DFT results

* clean TiN(100), C atom (bonded to 3 H and C) of intact adsorbed MeCHO, coverage 0.86 per nm²: PBEsol ΔSCF on r²SCAN+rVV10 geometries (remark: its lab check passed, but had no case like this; the hole is probably overscreened in this small cell) core-level C 1s binding energy (from the Fermi level, calibrated to one measured line) 284.88 eV